{"formula": "orthorhombic MgAuZn intermetallic", "sg": "Pnma, No. 62", "xc": "DFT (r2SCAN)", "cell volume per atom [Å3/atom]": 18}
{"formula": "orthorhombic TaRh₆In₅ intermetallic", "sg": "Cmmm, No. 65", "xc": "DFT (r2SCAN)", "crystallographic density Dx [g/cm³]": 11.59, "decomposition energy (negative if stable) [meV/atom]": 3, "cohesive energy of the solid [eV/atom]": 4.92, "total DOS at the Fermi energy [per eV per atom]": 0.35}
{"formula": "rhombohedral Ta₂W₅ intermetallic", "sg": "R3̄m, No. 166", "xc": "r2SCAN, from the optical spectrum", "Drude plasma energy ħω_p [eV]": 6.25}
{"formula": "rhombohedral AsGaSZn", "sg": "R3m, No. 160", "xc": "hybrid DFT (HSE06)", "calculated bandgap [eV]": 1.8}
{"formula": "monoclinic chromium selenide Cr₅Se₈", "sg": "C2/m, No. 12", "case": "(111̄) facet", "xc": "DFT (r2SCAN)", "workfunction [eV]": 5.4}
{"formula": "Sr4CaAl9", "sg": "R-3m", "xc": "DFT (r2SCAN)", "cell volume per atom [Å3/atom]": 25}
{"formula": "NaTbO2", "sg": "I41/amd", "xc": "DFT (r2SCAN)", "maximum directional lattice thermal conductivity at 300 K from the Boltzmann transport equation with r2SCAN [W/mK]": 7.49}
{"formula": "orthorhombic S₂Se₂SnSr₂", "sg": "Ama2, No. 40", "xc": "r2SCAN+rVV10", "cell volume per atom [Å3/atom]": 28}
{"formula": "monoclinic scandium sulfide Sc₅S₆", "sg": "C2/m, No. 12", "case": "(101̄) facet", "xc": "DFT (r2SCAN)", "specific surface energy [J/m2]": 0.6}
{"formula": "cubic manganese zinc nitride Mn₃ZnN", "sg": "Pm3̄m, No. 221", "xc": "DFT-PBEsol", "remark": "the magnetic order is undecided", "maximum local magnetic moment [μB]": 1.96, "magnetization [T]": 0.19, "magnitude of the spin polarization at the Fermi level [%]": 7, "FM stabilisation energy against the most favourable competing order [meV per magnetic atom]": -20, "observed": "ordered moment = 1 μB (cubic, for Mn, 4.2 K, Mn II site)"}
{"formula": "Fe2Be", "sg": "I4/mcm", "case": "(332) surface", "xc": "DFT (r2SCAN)", "specific surface energy [J/m2]": 2.7}
{"formula": "orthorhombic S₂SeTb₂", "sg": "Pnma, No. 62", "xc": "an optimally tuned hybrid (PBE-based)", "remark": "4f levels left out", "min. direct gap minus Eg (optimally tuned hybrid DFT) [eV]": 0.00, "tuned amount of Fock exchange in the short range [%]": 32.2, "spread of the Wannier function used for tuning [Å²]": 2.72}
{"formula": "tetragonal ordered Cu₂Cd₀.₅Zn₀.₅SnS₄", "sg": "P4̄2m, No. 111", "xc": "perturbation theory (r2SCAN)", "clamped-ion permittivity ε∞ used for AMSET transport calculations": 9.7}
{"formula": "rhombohedral GeInS₃", "sg": "R3̄, No. 148", "xc": "r2SCAN+rVV10", "K0 [GPa]": 37}
{"formula": "tetragonal GeHf₃O₈", "sg": "I4̄2m, No. 121", "xc": "hybrid DFT (HSE06)", "calculated bandgap [eV]": 6.4}
{"formula": "YCu3O2(SeO3)2Cl", "sg": "Pmmn", "xc": "r2SCAN+U", "crystallographic density Dx [g/cm³]": 4.78, "decomposition energy (negative if stable) [meV/atom]": -20}
{"formula": "Ba4In2Te2S5", "sg": "P4/mbm", "case": "(211) surface", "xc": "r2SCAN+rVV10", "specific surface energy [J/m2]": 0.7}
{"formula": "hexagonal titanium aluminum carbide TiAl₃C₃", "sg": "P6₃/mmc, No. 194", "xc": "DFT (r2SCAN)", "crystallographic density Dx [g/cm³]": 3.58, "decomposition energy (negative if stable) [meV/atom]": 58, "cohesive energy of the solid [eV/atom]": 5.84, "total DOS at the Fermi energy [per eV per atom]": 0.20}
{"formula": "RbCO2N3", "sg": "Pm", "xc": "a calculation of effective masses (r2SCAN on HSE06's structure, without spin-orbit coupling)", "remark": "or more", "hole effective mass in the heaviest direction [m_e]": 50}
{"formula": "tetragonal Ag₂BeSiTe₄", "sg": "I4̄, No. 82", "xc": "hybrid DFT (HSE06)", "calculated minimum direct band gap [eV]": 1.86}
{"formula": "trigonal RhPd₂Be₃ intermetallic", "sg": "P3̄m1, No. 164", "xc": "DFT (r2SCAN)", "cell volume per atom [Å3/atom]": 11}
{"formula": "orthorhombic YNiGa intermetallic", "sg": "Pnma, No. 62", "xc": "r2SCAN+rVV10", "shear modulus [GPa]": 32, "Young's modulus E [GPa]": 86}
{"formula": "tetra-auricupride (AuCu)", "xc": "DFT (r2SCAN)", "crystallographic density Dx [g/cm³]": 14.89, "decomposition energy (negative if stable) [meV/atom]": -7, "cohesive energy of the solid [eV/atom]": 3.71, "total DOS at the Fermi energy [per eV per atom]": 0.28, "observed": "AuCu (tetra-auricupride, P4/mmm): density = 15.03 g/cm³"}
{"formula": "monoclinic aluminum vanadium oxide AlV₃O₆", "sg": "C2, No. 5", "xc": "Meep, on r2SCAN+U with the gap of HSE06", "wire grid polarizer contrast ratio at 193 nm [dB]": 11.9, "TM transmittance of the wire-grid polarizer at 193 nm [%]": 51}